Au2BiSb2 [R-3m, #166] | r2SCAN+rVV10 | g(EF): 0.45 per eV per atom
Mg4Sc3S8 [C2/m] | r²SCAN | g(EF): 0.19 per eV per atom